compound, symmetry, case, functional, remark, ionisation energy [eV], observed
LaTi₂TaO₈(100) slab, I-4m2, 3.5 Å film, GGA-PBE, -, 6.87, -
YScAlN3, P3m1, "(11-20) surface, 9.5 Å film", GGA-PBEsol, -, 3.21, -
Ba₂TiO₄(001) slab, I4/mmm, 20.2 Å film, HSE, -, 4.14, -
wurtzite InSb, P63mc, "(11-20) surface, 4.7 Å film", GGA-PBE, -, 4.99, InSb (F-43m): ionisation energy = 4.77 eV (photothreshold)
4H-SnS₂, -, "2D form, 2 layers", GGA-PBE, -, 7.01, "SnS2 (P-3m1): ionisation energy = 6.44 eV (single crystal, 300 K, slight surface contamination, possible band bending, XPS)"
B₂NP(11-20) slab, P3m1, 8.7 Å film, GGA-PBE, -, 4.74, -
MgZnSSe(11-20) slab, P3m1, 4.0 Å film, GGA-PBE, -, 6.37, -
ZrO₂(010) slab, Pnma, 6.8 Å film, PBE0@PBE, -, 7.31, -
In5P2AsSb2, R3m, "(11-20) surface, 8.7 Å film", WC, -, 4.80, -
InAlPAs(11-20) slab, R3m, 6.1 Å film, r²SCAN, -, 5.52, -
ordered Ge₀.₂₅Si₀.₇₅(11-20) slab, R3m, "7.8 Å film, hydrogen-capped", GGA-PBEsol, -, 4.64, -
In2GaP2As, Imm2, "(010) surface, 12.3 Å film", HSE06@PBE, -, 5.34, -
LaLuO₃(11-20) slab, P3m1, 3.8 Å film, GGA-PBE, -, 4.57, -
InAl₂Sb₃(100) slab, I-4m2, 11.1 Å film, HSE, -, 5.10, -
ordered Sc₀.₅Ga₀.₅N(010) slab, Pmmn, 6.7 Å film, GGA-PBE, -, 4.19, -
hexagonal CdTe(11-20) slab, -, 6.9 Å film, DFT-LDA, -, 5.69, CdTe (F-43m): ionisation energy = 5.7 eV
In3GaTe2Se2, Cm, "sheet, 1 layer", r2SCAN+D4, doubtful, 5.89, -
MoSeTe, R3m, "2D form, 3 layers", optB88-vdW, doubtful, 3.77, -
ordered TaAs₀.₅P₀.₅(010) slab, Imm2, 3.4 Å film, DFT-LDA, -, 5.09, -
ordered Sn₀.₂₅Si₀.₇₅(110) slab, C2/m, "11.6 Å film, hydrogen-capped", GGA-PBEsol, -, 4.78, -
GaAl4As5, Imm2, "(100) surface, 8.1 Å film", RPBE, -, 5.12, -
InAs, -, "slab cut parallel to the (110) plane, about 13 Å thick", GGA-PBE, -, 4.85, -
BiSbSeTe2, R3m, "sheet, 2 layers", optB86b-vdW, doubtful, 5.00, -
LiSi₂N₃(110) slab, Cmc2₁, 13.8 Å film, LAK, -, 5.81, -
rutile GeO₂(100) slab, P4₂/mnm, 17.7 Å film, r²SCAN, -, 8.71, -
SnGeSSe3, Pm, "sheet, 1 layer", r2SCAN+D3(BJ), doubtful, 6.03, -
SnGeSeTe(11-20) slab, R3m, 4.2 Å film, HSE03, -, 4.88, -
InAl4P2As3, R3m, "(11-20) surface, 4.0 Å film", GGA-PBE, -, 5.82, -
NbVO₅(010) slab, Cm, 3.7 Å film, GGA-PBEsol, -, 6.86, -
ZnSe, -, "slab cut parallel to the (110) plane, about 12 Å thick", PBE+D3(BJ), -, 5.65, -
wurtzite-derived MgGeN₂(100) slab, -, 5.5 Å film, WC, -, 4.72, -
KO3Br, -, "(11-20) film, about 12 Å thick, with Se for the outermost O", PBEsol+D3, -, 5.67, -